HISS run on undercoordinated C atom with three Si neighbours near the interface of 4H-SiC/SiO2 on the polar faces of the 4H-SiC, 0.9 Å from the SiO2/4H-SiC(000-1) C-face interface (interface 2), on the 4H-SiC side (remark: one site in one model; the same calculation in HSE06 failed its lab check) finished: defect level (0/-1) above EV of 4H-SiC = 2.30 eV